DFT results

1. orthorhombic Cd<sub>4</sub>HgS<sub>4</sub>Se (010) (space group Imm2, No. 44), 4.2 Å film: HSE06 hybrid DFT ionization energy 6.12 eV
2. orthorhombic C<sub>3</sub>Hf<sub>2</sub>NTa<sub>2</sub> (space group Pmmm, No. 47): HSE06 hybrid DFT density of states within about 0.4 eV of the Fermi level 0.185 states/eV per atom
3. hexagonal Ni<sub>2</sub>YZn<sub>3</sub> (space group P6/mmm, No. 191): HSE12s density of states within about 0.4 eV of the Fermi level 0.457 states/eV per atom
4. tetragonal PbS<sub>5</sub>Sn<sub>4</sub> (space group I4, No. 79), neutral S vacancy defect (next to 1 Pb and 5 Sn), 30-atom cell, from the pure elements: TM (remark: doubtful: it includes the strain energy of another functional's geometry) formation energy 1.85 eV
5. monoclinic NiO<sub>4</sub>Rb<sub>4</sub> (space group C2/m, No. 12): r²SCAN+rVV10 (remark: doubtful: it includes the strain energy of another functional's geometry) formation energy -1.25 eV per atom
6. trigonal PtSe<sub>3</sub>TeTi (space group P3m1, No. 156), neutral Se antisite on the Te site, 24-atom cell: PBEsol+DMFT largest lasting moment of a d shell in the paramagnet 0.168 μB, largest instantaneous moment of a d shell 1.468 μB
7. Cu2HgGeSTe3 (space group Cm), (010) surface, 8.5 Å film: r2SCAN meta-GGA surface energy 0.38 J/m²
8. tetragonal InPdZr<sub>6</sub> (100) (space group I4/mmm, No. 139), 11.0 Å film: HSE06 hybrid DFT (remark: doubtful: it includes the strain energy of another functional's geometry) surface energy 1.61 J/m²
9. Rb2GeClBr3 (space group Immm), (100) surface, 12.9 Å film: PBEsol+D3(BJ) ionization energy 4.59 eV
10. orthorhombic CdPb<sub>3</sub>S<sub>4</sub> (space group Imm2, No. 44), Ag dopant on a Pb site (5-fold site), 1 in 9: r²SCAN+rVV10 substitution energy 1.56 eV
11. trigonal BeCdSSe (11-20) (space group P3m1, No. 156), 9.5 Å film: PBEsol+D3(BJ) ionization energy 5.42 eV
12. tetragonal MoPdV<sub>2</sub> (110) (space group P4/mmm, No. 123), 4.3 Å film: HSE06 hybrid DFT computed band gap 0.00 eV
13. orthorhombic AgCu<sub>5</sub>Sc<sub>4</sub> (space group Amm2, No. 38): SG4 density of states within about 0.4 eV of the Fermi level 0.657 states/eV per atom, energy of mixing from Sc2Ag3 and Sc2Cu3 in the I4/mmm structure 17.09 meV/atom
14. tetragonal As<sub>2</sub>CaCu<sub>6</sub> (space group P4/mmm, No. 123), neutral As vacancy defect, 36-atom cell: r²SCAN+D4 density of states within about 0.4 eV of the Fermi level 0.294 states/eV per atom
15. 1T-SSeSn, 2D form, 1 layer: GLLB-SC electron effective mass 0.36 electron masses
16. tetragonal Hf<sub>2</sub>PtSi<sub>2</sub> (100) (space group P4/mbm, No. 127), 12.6 Å film: r2SCAN meta-GGA computed band gap 0.00 eV